TiTe3Se (Ama2) by PBEsol -> θD from the mean sound velocity 206.7 K
BaCa2Sn4 (Immm) by PBEsol -> θD from the mean sound velocity 198.7 K
LiScHfCoCu2Al3 (Pm) by r2SCAN -> θD from the mean sound velocity 377.4 K
HfAg (P4/nmm) by r2SCAN -> θD from the mean sound velocity 265.2 K
BiSbO4 (bismuth antimonate) (I4_1/amd) by r2SCAN -> θD from the mean sound velocity 309.0 K
ordered ScSi0.25Ge0.75 (Cm) by PBEsol -> θD from the mean sound velocity 464.5 K
TiAuGa (P-6m2) by PBEsol -> θD from the mean sound velocity 323.7 K
ZrIr2Pt (P4/mmm) by r2SCAN -> θD from the mean sound velocity 398.8 K
Hf2Mn (I4/mmm) by HSE06 -> θD from the mean sound velocity 303.8 K
PtCo3 (Pm-3m) by PBEsol -> θD from the mean sound velocity 427.6 K
TaMoCr2C2 (Pm) by HSE06 -> θD from the mean sound velocity 572.4 K
TiRh2Al5 (P2/m) by PBEsol -> θD from the mean sound velocity 447.5 K